DFT results

O vacancy whose neighbors include 2 N in place of 2 O, near the interface of a-HfO₂ on a-In₃GaZn₂O₈, 0.1 Å from interface 1 on the amorphous HfO₂ side
functional: HISS
remark: one site in one model; a metastable level in HSE06; the glass itself may hold the carrier; a nearby site is lower; a lower state of another sort isn't counted; the defect moves or rebonds away from this site; includes a wider rearrangement of the stack; the same calculation in HSE06 missed its lab check
Et − Ev (+2/+1), a-In₃GaZn₂O₈: 2.78 eV